vdW-DF2 predicts that Al2 Co2 Ni1 Pt1 (P4mm, no. 99) has a magnetic moment of 0.24 μB/atom.
TM gives Fe2CuAl3 (P4/mmm) a magnetic moment of 0.03 μB/atom.
DFT (r2SCAN) gives ruthenium sesquisilicide (I4/mmm, no. 139) a magnetic moment of 0.25 μB/atom.
WC predicts that Ba2 Cr1 O6 Ta1 (Fm-3m, no. 225) (remark: not the ground state) has a magnetic moment of 0.30 μB/atom.